First-principles data

monoclinic ordered In₀.₂Ga₀.₂Al₀.₆N (Cm), neutral N monovacancy (V_{N}) (next to 2 Al and 2 Ga), 30-atom cell
functional: r2SCAN
remark: doubtful: the run may have ended in a false, metastable or unconverged electronic or spin state
calculated widest gap near the Fermi level: 2.304 eV
calculated gap between filled and empty levels: 0.000 eV